Simulation summary

According to TASK, N replacing O, plus added H, near the interface of an amorphous HfO2 layer on amorphous InGa3Zn2O8 (in the amorphous InGa3Zn2O8, 0.6 Å away from interface 1) (remark: one site in one model; the passivant doesn't stay bonded at the defect; includes a wider rearrangement of the stack; the same calculation in HSE06 missed its lab check) has a +5/+4 trap level above the valence band edge of amorphous InGa3Zn2O8 of 1.63 eV, a +5/0 trap level above the valence band edge of amorphous InGa3Zn2O8 of 1.57 eV and a +4/0 trap level above the valence band edge of amorphous InGa3Zn2O8 of 1.55 eV.
According to DFT-HSE06, O_i near the a-Al2O3/a-InGa3Zn2O8 interface (1.9 Å into the amorphous InGa3Zn2O8 from interface 1, bonded to 2 Ga + 1 Zn at charge +1, bonded to 1 Ga + 1 In + 1 Zn at charge -2) (remark: one site in one model; a metastable level; the glass itself may hold the carrier; the defect moves or rebonds away from this site; its depth differs with its charge; this method missed its lab check) has a 0/-1 trap level above the valence band edge of amorphous InGa3Zn2O8 of 2.56 eV, an E_C − E_t (0/-1, a-InGa3Zn2O8) of 0.30 eV, a 0/-1 trap level above the valence band edge of amorphous Al2O3 of 2.31 eV and an E_C − E_t (0/-1, a-Al2O3) of 3.13 eV.